Simulation summary

Formula, Space group, Method, Alloy formation enthalpy from the Fm-3m parent compounds YN and AlN [meV/atom]
YAlN2 (yttrium aluminum nitride), No. 123, RPA@r2SCAN, 485.3